According to HSE06, SrAg3F6 (Cmmm, no. 65) has a formation energy per atom of -1.99 eV per atom.
According to r²SCAN, MgAl2S4 (Fd-3m, no. 227) has a formation energy per atom of -1.38 eV per atom.
According to r²SCAN, HfNiGa (P-62m, no. 189) has a formation energy per atom of -0.68 eV per atom.
According to r2SCAN+rVV10, Zn3MnS4 (P3m1) has a formation energy per atom of -0.99 eV per atom.